compound & case & method & remark & core-level C 1s binding energy (from the vacuum level of the adsorbate-free surface, calibrated to one measured line) [eV] \\
\hline
SiO$_2$(101) (α-cristobalite, single SiOH: 4.9 nm⁻²) & C atom (in a molecule with no bond to the surface; bonded to N and 3 C; one of 2 alike) of intact adsorbed Mo(NtBu)2(NMe2)2, coverage 0.61 per nm² & HSE06 ΔSCF on r²SCAN+rVV10 geometries & its lab check passed, but had no case like this & 291.64 \\